crystal; space group; theory; volume [Å³/atom]
As2 K1 O5 Rb3; No. 8; r²SCAN; 20.9
O21 S6 Y2; No. 2; r²SCAN; 13.0
Al1 H2 Na1; No. 6; r²SCAN; 15.5
Br6 Cs2 Ir1 Li1; No. 164; r²SCAN+rVV10; 30.3
Fe1 O4 Ti1; No. 119; r²SCAN+U; 11.2
Sr3Fe2IrO9; C2/m; r²SCAN+U; 12.2
Mg2 Na3 O6 W1; No. 12; r²SCAN+U; 10.9
C20H16N2O; No. 2; r²SCAN+rVV10; 9.2
Ba2 Hf1 O6 Pt1; No. 225; r²SCAN; 13.7
Rb2 Sn1 Te4 Zn2; No. 12; r²SCAN+rVV10; 33.5
Co1 Ge1 V1; No. 62; r²SCAN; 13.0
Cu1 F6 Na1 Sr1; No. 149; r²SCAN; 14.4